DFT results

* post-reaction complex for the gas-phase ligand metathesis InH(CH3)2 + AlH3 → InH2(CH3) + AlH2(CH3), in the singlet electronic state: PW6B95-D3(BJ)//ωB97X-D3(BJ) (remark: not checked against measurements) relative enthalpy at 298 K (vs. separated reactants) -145.3 kJ mol⁻¹
* post-reaction adduct of the vapor-phase silylation Sn(N(CH3)2)4 + SiH4 → Sn(N(CH3)2)3(SiH3) + HN(CH3)2, in the singlet electronic state: r²SCAN-D4//ωB97X-D3(BJ) (remark: not checked against measurements) relative enthalpy at 298 K (vs. separated reactants) -53.8 kJ mol⁻¹
* the reactant complex of the gas-phase ligand exchange Rh(CH2CHCH2)(CO)2 + Ga(CH3)3 → Rh(CH3)(CO)2 + Ga(CH2CHCH2)(CH3)2, singlet: ωB97M-V//ωB97X-D3(BJ) (remark: not checked against measurements) relative enthalpy at 298 K (vs. separated reactants) -47.0 kJ mol⁻¹
* intermediate in the homogeneous gas-phase conversion of SiBr(NH2)3 and NH3 into Si(NH2)4 and HBr via protolysis, singlet PES, new Si–N bond alongside the initial H–N bond, without any other reacting bonds: ωB97M-V//ωB97X-D3(BJ) (remark: not checked against measurements) relative enthalpy at 298 K (vs. separated reactants) -14.2 kJ mol⁻¹
* pre-reactive complex for gas-phase ligand exchange between VCl4 and SiH3N(CH3)2 to give V(N(CH3)2)Cl3 and SiH3Cl, total electron spin 1/2: PBE0-D3(BJ)//ωB97X-D3(BJ) (remark: not checked against measurements) relative enthalpy at 298 K (vs. separated reactants) -45.9 kJ mol⁻¹
* pre-reaction complex of the gas-phase oxidative addition RuCl4 + H2O → RuH(OH)Cl4, in the singlet electronic state: PBE0-D3(BJ)//ωB97X-D3(BJ) (remark: not checked against measurements; a ground state's spin is unsure) relative enthalpy at 298 K (vs. separated reactants) -52.1 kJ mol⁻¹
* reactant complex of the gas-phase protolysis Rh(Me-amd)(CO)2 + N2H4 → Rh(NH2NH)(CO)2 + HMe-amd, singlet; HMe-amd: N,N'-dimethylacetamidine, Me-amd: N,N'-dimethylacetamidinate: r²SCAN-D4//ωB97X-D3(BJ) (remark: not checked against measurements) relative enthalpy at 298 K (vs. separated reactants) -25.5 kJ mol⁻¹
* product complex of the gas-phase ligand exchange Ni(CH2CHCH2)Cp + SiH2I2 → NiCpI + SiH2ICH2CHCH2, in the singlet electronic state: r²SCAN-D4//ωB97X-D3(BJ) (remark: not checked against measurements) relative enthalpy at 298 K (vs. separated reactants) -62.0 kJ mol⁻¹
* intermediate in the gas-phase ligand-exchange reaction SnCl2 + Al(C2H5)3 → Sn(C2H5)Cl + Al(C2H5)2Cl, 2S+1 = 1, both reactant-side and product-side bonds present: PBE0-D3(BJ)//ωB97X-D3(BJ) (remark: not checked against measurements) relative enthalpy at 298 K (vs. separated reactants) -96.8 kJ mol⁻¹
* gas-phase adduct of W(CH3O)Br4 with CH3OH preceding protonolysis to W(CH3O)2Br3 and HBr, total electron spin 1/2: r²SCAN-D4//ωB97X-D3(BJ) (remark: not checked against measurements; strong spin-orbit coupling is left out) relative enthalpy at 298 K (vs. separated reactants) -86.5 kJ mol⁻¹
* pre-reaction complex for the gas-phase abstraction reaction Ti(CH3)Cl3 + SiCl3 → Ti(CH3)Cl2 + SiCl4, total electron spin 1/2: r²SCAN-D4//ωB97X-D3(BJ) (remark: not checked against measurements) relative enthalpy at 298 K (vs. separated reactants) -18.9 kJ mol⁻¹
* reactant complex of the gas-phase reaction Ti(N(CH3)2)4 + SiH3NHSiH3 → Ti(N(SiH3)2)(N(CH3)2)3 + HN(CH3)2, singlet; second reactant: a molecular model of an imide bridge; surface modeled: silicon nitride: PW6B95-D3(BJ)//ωB97X-D3(BJ) (remark: not checked against measurements) relative enthalpy at 298 K (vs. separated reactants) -29.2 kJ mol⁻¹
* reactant complex of the gas-phase ligand exchange Ni(acac)2 + SiCl4 → Ni(acac)Cl + SiCl3OC(CH3)(CHC(CH3)(O)), triplet; acac: acetylacetonate: PBE0-D3(BJ)//ωB97X-D3(BJ) (remark: not checked against measurements; a ground state's spin is unsure) relative enthalpy at 298 K (vs. separated reactants) -21.9 kJ mol⁻¹
* pre-reaction complex of the gas-phase oxidative addition RhCl(PF3) + SiHCl3 → RhH(SiCl3)Cl(PF3), 2S+1 = 3: PW6B95-D3(BJ)//ωB97X-D3(BJ) (remark: not checked against measurements) relative enthalpy at 298 K (vs. separated reactants) -48.1 kJ mol⁻¹
* product complex of the gas-phase protolysis Rh(MeCp)(chd) + CH3CH2OH → Rh(CH3CH2O)(chd) + MeCpH, singlet; MeCpH: 1-methylcyclopentadiene, chd: 1,3-cyclohexadiene: PBE0-D3(BJ)//ωB97X-D3(BJ) (remark: not checked against measurements) relative enthalpy at 298 K (vs. separated reactants) 88.9 kJ mol⁻¹
* product complex of the gas-phase abstraction Ru(cod)(CO)3 + O → Ru(cyclo[CH2CH2CHCHCH2CHCHCH])(CO)3 + OH, triplet; cod: 1,5-cyclooctadiene: PBE0-D3(BJ)//ωB97X-D3(BJ) (remark: not checked against measurements) relative enthalpy at 298 K (vs. separated reactants) -205.9 kJ mol⁻¹